clean Cu(111) surface after uptake of 4.6 O atoms/nm², reaction H2O(g) → O(surface) + H2(g), 0.66 nm² supercell / RPBE//r²SCAN+rVV10 (remark: r2SCAN+rVV10 missed its lab check) / average reaction energy from zero to this coverage 1.18 eV
amorphous 3:1:1 indium-gallium-zinc oxide, Zn atom (bonded to 4 O; 2.98 Å from the defect) at interstitial H (charge -1; as H on metal; nearest metals In at 1.9 Å, In at 1.9 Å, Ga at 2.7 Å, Zn at 3.0 Å and Zn at 3.0 Å) / DFT-r2SCAN (remark: such values missed their lab check; a learned potential made the glass; usually not the lowest form at this charge; includes a lasting rearrangement of the glass; the sign means little, as η is near 1) / ⁶⁷Zn quadrupole coupling constant (C_Q) -25.2 MHz / EFG asymmetry parameter η 0.98
bare (110) face of tungsten, reaction Mo(MeCp)(CO)2(NO) → O* + C8H7MoNO2* (Mo(MeCp)(CO)2(NO) = dicarbonyl(methylcyclopentadienyl)(nitrosyl)molybdenum) at a full inhibitor layer of butanethiol (bound by BuSH → C4H9* + S* + ½ H2; 2.7 per nm²), less one molecule per cell,, surface cell area 1.48 nm² / optB88-vdW//r²SCAN+rVV10 (remark: not checked against measurements; other bonds change too) / energy of the adsorbed products relative to the separated reactants -8.34 eV
a-InGaZnO4 (cooling rate 270 K/ps), Ga atom (bonded to 4 O and 1 H; to 4 O without the defect; 1.81 Å from the defect) at interstitial H (charge -1; as H on metal; nearest metals Ga at 1.7 Å, Ga at 1.8 Å, Ga at 2.5 Å, In at 2.8 Å and Ga at 3.2 Å) / LAK on r²SCAN geometries (remark: such values missed their lab check; a learned potential made the glass; usually not the lowest form at this charge; includes a lasting rearrangement of the glass) / ⁷¹Ga quadrupole coupling C_Q (eQV_zz/h) 16.4 MHz
α-cristobalite SiO2(101) with 4.9 single silanols per nm², etch step (*NH)2(*O)SiF + CH3F(g) → (*NH)(*O)SiF2 + *NH(CH3) (CH3F breaking the Si-N back bond; NH in place of two of the site's O neighbours), 1.63 nm² cell / transition-state theory on ωB97M-V//r²SCAN+rVV10 (remark: r2SCAN+rVV10 missed its lab check on barriers; a lower path may exist) / base-10 logarithm of the forward rate per unoccupied site in s⁻¹, from the gas at 1 Torr, 25 °C -45.2 / base-10 logarithm of the forward rate per unoccupied site in s⁻¹, from the gas at 1 Torr, 250 °C -25.2 / base-10 logarithm of the forward rate per unoccupied site in s⁻¹, from the gas at 1 Torr, 600 °C -14.3 / log10 of the unimolecular rate constant in s⁻¹ at 25 °C, adsorbed state to transition state -42.6 / log10 of the unimolecular rate constant in s⁻¹ at 250 °C, adsorbed state to transition state -19.6 / log10 of the unimolecular rate constant in s⁻¹ at 600 °C, adsorbed state to transition state -7.3
gas-phase dissociative electron attachment e⁻ + iPr-fmd → (CH3)2CHNCNCH(CH3)2 + H⁻, parent molecule: the neutral radical of the N,N'-diisopropylformamidinato ligand / r²SCAN-D4//ωB97X-D3(BJ) (remark: not checked against measurements) / thermochemical threshold at 0 K 0.81 eV
the aqueous oxidation of the Ge-H bond of GeH(GeH3)2-H (a cluster model of germanium) by ClO⁻, 3 further explicit waters, etchant at 1 mol/L, one-step oxidation / PBE0-D3(BJ)/SMD//B3LYP-D4 (remark: this method missed its lab check; the change with temperature is unreliable; B3LYP-D4 and ωB97M-V disagree, so the saddle may be misplaced; ωB97M-V's barriers for Ge and SiGe are far above those from measured etch rates) / log10 of the Eyring rate constant per bond (s⁻¹) at 80 °C and 1 M etchant -3.7
tungsten disilicide [I4/mmm], random distribution of interstitial hydrogen, concentration of 3.2 per 100 host sites, no thermal vibrations, isotropic average / LDA + Kubo-Greenwood on PBEsol geometries (remark: not checked against measurements; over 15% unsure, as the sampled cells differ; the extrapolation to zero broadening is over 20% unsure; the cells have too few levels near the Fermi level for a sure extrapolation; may be somewhat high, as the method gives the perfect crystal a resistivity too; the host has few or slow carriers, so it may be off severalfold) / ρ_res 5.2 micro-ohm cm / concentration-normalised residual resistivity of the defects 1.6 μΩ cm per % of sites
bare (0001) face of cobalt, H2 adsorbed on a full inhibitor layer of bis(dimethylamino)dimethylsilane (bound by SiMe2(NMe2)2 → SiC6H17N2* + ½ H2; 0.7 per nm²), surface cell area 1.47 nm² / r²SCAN+rVV10 (remark: includes a rearrangement of the surface) / nearest-neighbor distance from the molecule's H to surface Co 1.62 Å / increase in d(H-H) over its gas-phase value for the adsorbed molecule's most stretched H-H bond 18 % / Bader charge of the adsorbate -0.10 e
a-Al2O3 with a surface OH coverage of 7.2 per nm², reaction C6H6N* + H2O → aniline + OH* at a full inhibitor layer of aniline (bound by aniline + OH* → C6H6N* + H2O; 4.5 per nm²), surface cell area 1.11 nm² / optB88-vdW//r²SCAN+rVV10 (remark: r2SCAN+rVV10 missed its lab check on layers' densities and losses; a higher saddle may lie on the way; one patch of a glass that a learned potential made; the slab has a lower form) / activation barrier from the adsorbed state 1.26 eV / apparent barrier (transition state vs. separated reactants) 0.35 eV
aqueous reaction HF + H4F2O3Si3 (SMILES F[Si]1(F)O[SiH2]O[SiH2]O1) → SiF3(OSiH2OSiH2OH), undissociated species, c = 1 mol/L, pure H2O as implicit solvent only / r²SCAN-D4/SMD//B3LYP-D4 (remark: checked against only a few measurements; the continuum hydrates HF too weakly) / reaction free energy at 25 °C -16.9 kJ mol⁻¹
regular Si-Si bond near the interface of SiO2 on Si(001) under 1.5% biaxial compression, 1.5 Å into the Si from interface 1, at a site bonded to 1 O + 3 Si, Fermi level at the VBM of Si / DFT-HSE06 (remark: one site in one model; not checked against measurements) / charge-state +2 formation energy measured from the as-built neutral site 1.21 eV